At the transition-state theory on ωB97M-V//r²SCAN+rVV10 level, the reaction O-H* + HfCl4 → O-HfCl3* + HCl at a full inhibitor layer of butanethiol (bound by BuSH + NH2* → C4H9S* + NH3; 3.8 per nm²) on aminated monoclinic HfO2(001), with 3.8 bridging NH2 and 3.8 bridging OH per nm² (1.06 nm² cell, gas at 10 Pa) (remark: not checked against measurements; from a constrained structure, not a true saddle; other bonds change too; the slab has a lower form; the top is only an upper limit; the top may be a constrained point on the way into the layer; with estimated vibrations) shows a log₁₀ of the net reaction rate per surface site (s⁻¹) at 150 °C, side reactions ignored of -1.3, a log₁₀ of the net reaction rate per surface site (s⁻¹) at 250 °C, side reactions ignored of -1.2 and a log₁₀ of the net reaction rate per surface site (s⁻¹) at 350 °C, side reactions ignored of -1.1.
At the HSE06-D3(BJ)//r²SCAN+rVV10 level, the reaction O-H* + SiMe2Cl2 → O-SiMe2Cl* + HCl (SiMe2Cl2 = dichlorodimethylsilane) on amorphous Al2O3 with 7.2 OH per nm² (1.11 nm² cell) (remark: r2SCAN+rVV10 missed its lab check on barriers; a lower path may exist; an adduct forms first, over the path's highest saddle; one patch of a glass that a learned potential made; the slab has a lower form) shows a transition-state energy (relative to the separated reactants, after an earlier step) of -0.95 eV and a transition-state energy of an earlier step on adsorption (relative to the separated reactants) of -0.33 eV.